DFT results

Compound, Symmetry, System, Method, Remark, Result
SiH3Cl on Si-terminated NiSi2(111), -, -, rev-vdW-DF2, -, ΔZPVE on adsorption 0.02 eV; q_ads (Bader) -0.03 e; adsorption-induced work function change at a coverage of one adsorbate per 1.15 nm² -0.13 eV; highest-frequency harmonic mode of the adsorbate 2191 1/cm
indium vacancy near the a-Al2O3/a-In3GaZn2O8 interface, -, "in the amorphous In3GaZn2O8, 2.3 Å away from interface 1", r²SCAN, one site in one model; the glass itself may hold the carrier; the defect moves or rebonds away from this site; the same calculation in HSE06 missed its lab check, Fermi level above the amorphous In3GaZn2O8 VBM at which charge states +1 and 0 have equal formation energy 0.36 eV
quartz (silicon dioxide), P3_221, "P replacing Si (P_Si), most stable geometry for each charge state", r²SCAN, not checked against measurements, "defect relaxation volume in charge state -1 at E_F = E_VBM 7.9 Å^3; defect relaxation volume in charge state -1 at E_F = E_CBM -7.0 Å^3; strain derivative of the defect formation energy, dE_f/dε, for biaxial tension in the (001) plane, q = -1, E_F at the VBM -81 meV/%; dE_f/dε for uniaxial stress ∥ [100] (ε > 0 in tension, q = -1, E_F = E_VBM, min. over orientations) -51 meV/%; formation energy change per unit tensile strain under [100] uniaxial stress, highest value over orientations, q = -1, E_F at the valence band maximum -23 meV/%"
amorphous Hf2Si2O5N2, -, "reaction Si-O + HF → Si-F + H-O of one molecule with one Si-O bond, at one 1.64 Å bond picked for a low transition state and for a low product, with the attacked Si bonded to 3 O and 1 N, and the leaving O to 1 Si and 2 Hf at angles of 90° and 138° to the bond", r²SCAN on r²SCAN+rVV10 geometries, the same calculation in r2SCAN+rVV10 missed its lab check on reaction energies; a learned potential made the glass; other bonds change too; the search is unsure in glasses with a metal; the attacked bond doesn't fully break, reaction energy relative to the gas-phase molecule and the pristine glass (negative = exothermic) -0.83 eV
MoBr3 adsorbed on Mo(111), -, -, rev-vdW-DF2, "some starts fell apart, so it may be short-lived", "d_min(Mo_ads-Mo_surf) 2.42 Å; d(Br_ads–Mo_surf), shortest 2.71 Å; d(Mo–Br) in the adsorbate 2.78 Å"
beta-gallia, -, "Al-O pair (Al_Ga–O_i), charge -1, spin 1/2, on the Ga site with 6 O at a mean 2.00 Å, about C1 symmetry, nucleus: Ga with 6 O at 1.93 to 2.19 Å, 2.49 Å from the atom with the most spin", r²SCAN on HSE06 geometries, this charge is never the stable one, ⁶⁹Ga quadrupole coupling constant 23.0 MHz; local spin population from Voronoi analysis -0.005 electrons
Au (gold), Fm-3m, chromium replacing gold at the intrinsic stacking fault on the (111) plane, r²SCAN, not checked against measurements, "ΔE_seg (site adjacent to the fault plane, nearest position, negative = segregation favored) 0.038 eV; ΔE_seg (most favorable site near the fault, negative = segregation favored) 0.002 eV"
low-density a-InGaZnO4 (ρ = 5.24 g/cm³), -, "O atom (bonded to 1 Ga and 3 Zn; 3.78 Å from the defect) at interstitial H (charge +1; as a hydroxyl; nearest metals Zn at 2.5 Å, Zn at 2.6 Å, Zn at 2.6 Å, In at 2.7 Å and In at 3.2 Å)", HSE06 on r²SCAN geometries, such values missed their lab check; a learned potential made the glass; includes a lasting rearrangement of the glass, ¹⁷O quadrupolar coupling constant C_Q 2.94 MHz
hcp Ru, P63/mmc, Rh on Ru's site, PBEsol, this method missed its lab check, "hydrostatic strain-induced shift in formation energy at ΔV/V = -1.5% 3 meV; hydrostatic strain-induced shift in formation energy at ΔV/V = +1.5% -4 meV; strain-induced change in formation energy, (001) biaxial strain of -2% -4 meV; strain-induced change in formation energy, (001) biaxial strain of +2% -4 meV; formation energy change ΔE_form (uniaxial stress ∥ [100], -1% strain) 0 meV; formation energy change ΔE_form (uniaxial stress ∥ [100], +1% strain) 0 meV"
CH3 adsorbed on the Si-terminated (112) surface of tetragonal MoSi2, -, -, rev-vdW-DF2, this method missed its lab check on binding energies, "ΔG_ads (harmonic approximation, 200 °C, 10 Pa) -1.60 eV; ΔG_ads (harmonic approximation, 300 °C, 10 Pa) -1.36 eV; ΔG_ads (harmonic approximation, 400 °C, 10 Pa) -1.13 eV"
gas-phase reaction WBr4 → WBr3 + Br, -, -, a collision-limit estimate on PBE0-D3(BJ) with Lindemann falloff, not checked against measurements, log10 of the upper limit to the rate constant in s⁻¹ at 300 °C in 100 Pa of N2 -12.3
perovskite-phase SrZrO3, -, "(001) epitaxial film at a biaxial misfit strain of -1%, P21/m phase", DD-PBE0 on r²SCAN+rVV10 geometries, not checked against measurements, computed band-gap energy 5.81 eV
"(100) surface of Si0.5Ge0.5 whose dimers each carry OH on silicon and H on germanium, on alternate sides of the row", -, "etch step (*Ge)(*GeH)(*Si)Si(OH) + H2O(g) → (*Ge)(*Si)Si(OH)2 + *GeH2 (H2O breaking the Si-Ge dimer bond), reactant geometry at Si: r(Si–O) = 1.66, r(Si–Si) = 2.36, r(Si–Ge) = 2.40 and 2.46 Å, scissile bond 2.46 Å, A_cell = 1.22 nm²", r²SCAN+rVV10, one random arrangement of the alloy, ZPE(TS) − ZPE(adsorbed reactant) -0.03 eV; ZPE correction to the transition-state energy relative to the separated reactants 0.06 eV; ZPE correction to the reactant adsorption energy 0.08 eV; ZPE correction to the reaction energy (separated reactants → product) 0.01 eV
amorphous In-Ga-Zn oxide (In:Ga:Zn = 4:2:3), -, "O atom (neighbours In at 2.16 Å (which has 5 O), In at 2.27 Å (5 O), In at 2.29 Å (6 O), In at 2.38 Å (6 O); 2.02 Å from the defect) at an O vacancy (charge +2; the missing O was bonded to 3 In and 1 Ga; nearest metals In at 2.0 Å, In at 2.4 Å, In at 2.7 Å, Ga at 2.9 Å and In at 3.2 Å), 1 eV broadening, energy scale calibrated to ZnO's measured peak", r²SCAN with half a core hole, not checked against measurements; a learned potential made the glass, "σ_peak (O K-edge absorption, 1st of 2 peaks) 1.16 Mb; O K-edge XANES peak height (absolute cross section, 2nd of 2 peaks) 0.79 Mb"
Ga(NH3)2(OH)(H2O)3²⁺ (aq), -, "oct., spin mult. 1", ωB97M-V/SMD//B3LYP-D4 with 12 explicit outer waters, -, sum of IAO charges on the outer-shell water molecules 0.42 e
O/Cu(111) adlayer system with atomic O, -, simulation cell of 0.9 nm² in the surface plane, optB88-vdW//rev-vdW-DF2, "the surface itself rearranges; may be far too high, as forms that rebuild the surface were set aside", mean energy of formation per adsorbate from O2(g) at 12.2 per nm² -1.11 eV
Ti2AlC, P6_3/mmc, "vacancy-mediated migration of Cu, Al-site substitutional–vacancy pair, vacancy also on the Al site", optB86b-vdW on r²SCAN geometries, not checked against measurements; activation energies built on it missed their lab check, "barrier to migration parallel to the (001) plane 0.85 eV; E_saddle,max (solute hops) − E_min (solute–vacancy pair) 0.33 eV"
In2O3 in the amorphous phase, -, "O atom (bonded to 4 In; 3.48 Å from the defect) at an O vacancy holding one H (charge +1; as H on metal; the missing O was bonded to 4 In; nearest metals In at 2.0 Å, In at 2.1 Å, In at 2.4 Å, In at 2.4 Å and In at 3.7 Å)", r²SCAN, "not checked against measurements; a learned potential made the glass; without the cell's charged background, about 0.2 eV higher per unit of positive charge; with the core hole its sign may differ", initial-state O 1s binding energy relative to the average for oxygen in the defect-free film 0.23 eV; defect-induced initial-state shift in the O 1s binding energy of the same atom 0.11 eV
bare TiN(100), -, "RuO4 adsorbed on a full inhibitor layer of butylphosphonic acid (bound by BuPO3H2 → PC4H10O3* + ½ H2; 5.6 per nm²), 1.78 nm² cell", transition-state theory on r²SCAN+rVV10, "not checked against measurements; the adsorbed precursor is ionized, so this holds only at about one per cell; with estimated vibrations", Arrhenius activation energy for molecular desorption (250 °C) 0.73 eV; log10 of the prefactor of molecular desorption in s⁻¹ at 250 °C 15.4; decadic logarithm of the molecular desorption rate constant in s⁻¹ at 150 °C 6.6; decadic logarithm of the molecular desorption rate constant in s⁻¹ at 250 °C 8.3; decadic logarithm of the molecular desorption rate constant in s⁻¹ at 350 °C 9.4
substitutional CO on the Se site in a freestanding 2H-WSe2 monolayer, -, -, r²SCAN+rVV10, such values missed their lab check, (+/0) thermodynamic transition level above the valence band edge -0.23 eV; (+/0) thermodynamic transition level below the conduction band edge 1.93 eV; CTL (+1/0) w.r.t. vacuum -5.58 eV; (0/-) thermodynamic transition level above the valence band edge 1.01 eV; (0/-) thermodynamic transition level below the conduction band edge 0.69 eV; CTL (0/-1) w.r.t. vacuum -4.33 eV
clean (110) surface of RuAl, -, "surface Al atom (bonded to 6 Ru and 4 Al, and to Cl of the adsorbate; 0.1 Å below the adsorbate-free surface's top heavy atom; one of 2 alike) beside reacted InCl3 (split into ClIn (on Ru) and 2 × Cl (on Al and Ru)), adsorbed at an areal density of 1.00/nm²", RPBE ΔSCF on r²SCAN+rVV10 geometries, "its lab check passed, but had no case like this; its calibration, in a metal, may not carry over; other products may be lower", "Al 2p3/2 core-level binding energy (CLBE, Fermi-level reference, aligned to one measured peak) 72.34 eV"
gaseous InHMe2⁻, -, "doublet, anion of: hydridodimethylindium", ωB97X-D3(BJ), -, zero-point energy E_ZP 2.023 eV
otherwise H-passivated 4H-SiC(000-1) surface with bilayer-high steps, -, "reaction Al(CH3)3(g) → Al(CH3)2* + CH3* (dissociative adsorption) at two neighbouring atoms of a step's edge (bare Si and bare Si), 2.62 nm² slab cell", ωB97M-V//r²SCAN+rVV10, not checked against measurements; a structure isn't fully relaxed; its electronic state is in doubt, ΔE_ads before reaction (negative if bound) -1.93 eV; reaction energy relative to the separated reactants -3.44 eV
unsupported 7-cation-layer ZrO2 (210) slab cleaved from the antipolar Pbca phase, -, "indices based on a 10.1 × 5.3 × 5.1 Å unit cell, bare surfaces", one-shot HSE06 on r²SCAN+rVV10 orbitals and geometries, not checked against measurements, surface energy (mean of both faces) 1.60 J/m^2; energy above the bulk monoclinic (P21/c) polymorph 581.6 meV per cation; bulk energy of the parent phase with respect to monoclinic P21/c bulk 54.5 meV per cation
the gas-phase dissociation Ru(allyl)I(CO)2 → Ru(allyl)I(CO) + CO, -, -, B2GP-PLYP-D3(BJ)//ωB97X-D3(BJ), not checked against measurements, bond dissociation energy (BDE) at 0 K 1.32 eV
Al2O3 glass, -, "reaction Al-O + H2S → Al-SH + H-O of one molecule with one Al-O bond, for one representative 1.82 Å Al–O bond, attacked Al coordinated by 5 O, leaving O by 3 Al, at 118° and 132° to the breaking bond", r²SCAN+rVV10, "barely checked against measurements; a learned potential made the glass; other bonds change too; probably about 0.2 eV too low, to judge by coupled cluster on molecules; the search is unsure in glasses with a metal; the attacked bond doesn't fully break", barrier height from the molecule's lowest-energy configuration adjacent to the bond 0.17 eV
polar orthorhombic (Pca21) HfO2 with Ga on 18.8% of the cation sites and compensating vacancies on 4.69% of the O sites, -, "stress-free, one quasi-random Hf26Ga6O61 cell", LDA, -, "tr(ε^S)/3 (static, relative) 21.5; clamped static relative permittivity along a (long axis) 19.8; static dielectric constant along b at fixed strain 22.9; static dielectric tensor component ε_33 at fixed strain, with 3 along the polar axis c 21.8"
α-arsenic(III) selenide, -, Zn in an interstitial position (Zn_i), DD-RSH-CAM, a further charge may be stable; a lower state may be missing; this method missed its lab check, upper limit of the stable charge-state range 2 e; lowest stable defect charge state 0.00 e
chlorine–zirconium neutral-atom pair in isolation, -, "spin treatment: unrestricted, state: lowest found", scalar-relativistic r²SCAN, -, expectation value of S² at a separation of 1.2 Å 3.76; expectation value of S² at a separation of 1.3 Å 3.76; expectation value of S² at a separation of 1.4 Å 0.76; expectation value of S² at a separation of 1.5 Å 0.76; expectation value of S² at a separation of 1.6 Å 0.77; expectation value of S² at a separation of 1.8 Å 0.79
diamond cubic Si, Fd-3m, "As on Si's site next to Pt on Si's site, charge -1, spin 1, about C3v symmetry, nucleus: Si with 1 Pt at 2.31 Å and 3 Si at 2.33 to 2.36 Å, 2.31 Å from the atom with the most spin, mean of 3 alike", DD-PBE0 on HSE06 geometries, "the ground state is unsure; sensitive to the k-mesh; rough, as it's sensitive to the k-mesh; the isotropic part lacks core polarization", isotropic part of the ²⁹Si hyperfine tensor -48.3 MHz; anisotropic part b of the silicon-29 hyperfine interaction (where A∥ = a + 2b) -9.15 MHz
"aqueous Si(NHSiH3)(OSiH3)(OH)-NHSiH3 + HF reaction (Si–N cleavage, silicon oxynitride cluster model)", -, "3 extra explicit H2O, [etchant] = 1 M, associative pathway", ωB97M-V/SMD//B3LYP-D4, this method missed its lab check; the change with temperature is unreliable; ωB97M-V's Si-N barriers are far below those from measured etch rates, "ΔG‡(80 °C, largest rise from reactants or any earlier minimum) 62.2 kJ/mol; lg(k/s⁻¹) per bond from Eyring theory at 80 °C and c(etchant) = 1 mol/L 3.7"
the gas-phase ion-pair formation e⁻ + WHCl3 → WCl3⁺ + H⁻ + e⁻, -, -, r²SCAN-D4//ωB97X-D3(BJ), not checked against measurements; a ground state's spin is unsure, 0 K thermochemical threshold energy 10.26 eV